## GaNi3Y2(20-25) surface (space group No. 166)
RPBE results
adsorption energy of intact N2 (RPBE): -1.13 eV